Computed values

1. RuAl (Pm-3m), He trapped at a vacancy of Ru, He next to 8 Al and 6 Ru: r2SCAN meta-GGA (remark: not checked against measurements) Eb of interstitial He to the vacancy (no ZPE, Eb > 0 for attraction) 3.10 eV, Eb of interstitial He to the vacancy (with ZPE, Eb > 0 for attraction) 3.12 eV
2. Al3Sc (Pm-3m), He trapped at a vacancy of Al, He next to 8 Al and 4 Sc: RPBE on rescaled r²SCAN geometries (remark: not checked against measurements) Eb of interstitial He to the vacancy (no ZPE, Eb > 0 for attraction) 1.62 eV, He–vacancy binding energy (relative to interstitial He, positive for attraction, with r2SCAN ZPE correction) 1.66 eV
3. titanium silicide TiSi₂ (Fddd), V_Si–He complex, He next to 1 Ti: PBEsol on rescaled r²SCAN geometries (remark: not checked against measurements) Eb of interstitial He to the vacancy (no ZPE, Eb > 0 for attraction) 2.61 eV, He–vacancy binding energy (relative to interstitial He, positive for attraction, with r2SCAN ZPE correction) 2.63 eV
4. nickel silicide NiSi (Pnma), V_Si–He complex, He next to 6 Ni and 4 Si: RPBE on rescaled r²SCAN geometries (remark: not checked against measurements) Eb of interstitial He to the vacancy (no ZPE, Eb > 0 for attraction) 2.28 eV, He–vacancy binding energy (relative to interstitial He, positive for attraction, with r2SCAN ZPE correction) 2.33 eV